Simulation summary

Formula	Symmetry	Functional	Remark	Highest optical phonon frequency at Γ [cm-1]
Co3Cu3Sn2	R3m	MACE-MPA-0 (machine-learned potential)	without LO-TO splitting	238